## low quartz (SiO$_{2}$), Ge–C complex (Ge$_{\mathrm{Si}}$–C$_{\mathrm{O}}$), charge 0, spin 1, about C1 symmetry, nucleus: O with 1 Si at 1.61 Å and 1 Ge at 1.74 Å, 2.96 Å from the atom with the most spin
HSE06 results
¹⁷O isotropic hyperfine coupling constant: -8.07 MHz
b(¹⁷O) in A∥ = a + 2b: -2.63 MHz
¹⁷O quadrupole coupling constant: -6.42 MHz
quadrupole asymmetry parameter: 0.37
Voronoi atomic spin population ρ: 0.032 electrons
s contribution to the site's PAW-sphere spin magnetisation: 0.002 electrons

## monoclinic HfO2 (space group P21/c), interstitial W, charge +1, spin 1/2, about C1 symmetry, nucleus: O with 3 Hf at 2.03 to 2.12 Å, 2.93 Å from the atom with the most spin
HSE06 results
¹⁷O isotropic hyperfine coupling constant: -21.1 MHz
b(¹⁷O) in A∥ = a + 2b: -4.02 MHz
¹⁷O quadrupole coupling constant: 0.95 MHz
quadrupole asymmetry parameter: 0.77
Voronoi atomic spin population ρ: 0.038 electrons
s contribution to the site's PAW-sphere spin magnetisation: 0.002 electrons

## alpha-Al$_{2}$O$_{3}$ (space group #167), Al monovacancy (V$_{\mathrm{Al}}$), charge -2, spin 1/2, about C1 symmetry, nucleus: O with 3 Al at 1.87 to 1.99 Å, with the most spin
HSE06 results
¹⁷O isotropic hyperfine coupling constant: -53.1 MHz
b(¹⁷O) in A∥ = a + 2b: -124 MHz
¹⁷O quadrupole coupling constant: -13.1 MHz
quadrupole asymmetry parameter: 0.21
Voronoi atomic spin population ρ: 0.800 electrons
s contribution to the site's PAW-sphere spin magnetisation: 0.012 electrons

## monoclinic ZnGaInO$_{4}$ (space group #10), Sb on the Ga site (Sb$_{\mathrm{Ga}}$), Ga and Zn ordered in rows, charge +1, spin 1/2, about Cs symmetry, nucleus: O with 1 Ga at 1.91 Å, 2 Zn at 2.06 Å and 1 Sb at 2.15 Å, 2.15 Å from the atom with the most spin
HSE06 results
remark: this charge is never the stable one
¹⁷O isotropic hyperfine coupling constant: -72.6 MHz
b(¹⁷O) in A∥ = a + 2b: -10.4 MHz
¹⁷O quadrupole coupling constant: -2.34 MHz
quadrupole asymmetry parameter: 0.19
Voronoi atomic spin population ρ: 0.069 electrons
s contribution to the site's PAW-sphere spin magnetisation: 0.008 electrons